Simulation summary

DFT (PBE) predicts that a neutral La monovacancy in hexagonal lanthanum(III) oxide (space group P-3m1) ((0001)-oriented, in-plane biaxial strain of +1.5%, supercell size 30 atoms) has a total spin magnetic moment of the cell of 2.996 μB and a highest spin moment of any atom of 0.263 μB. DFT (PBE) predicts that a P atom occupying a S lattice site in thallium bismuth disulfide (space group R-3m) (12.5% P doping, +1.5% biaxial strain in the (0001) plane) (remark: doubtful) has a total spin magnetic moment of the cell of 0.131 μB and a highest spin moment of any atom of 0.025 μB. DFT (PBE) predicts that Cr substituting for Mn in MnHgSe2 (space group Cm) (1 in 8) (remark: doubtful: the moment doesn't fit the electron count, so bands are partly filled on this k-mesh) has a total spin magnetic moment of the cell of 1.111 μB and a highest spin moment of any atom of 4.101 μB. DFT (PBEsol) gives a neutral Ge vacancy (next to 4 Ge) in Ge3Si11 (space group R3m) (42-atom cell) (remark: doubtful) a total spin magnetic moment of the cell of 0.214 μB and a highest spin moment of any atom of 0.020 μB.